| crystal | symmetry | system | functional | substitution energy [eV] |
|---|---|---|---|---|
| Ag2HgGeS4 | I-42m, #121 | Se dopant on a S site (Se_S), substitution level 1/16 | r²SCAN+rVV10 | 0.24 |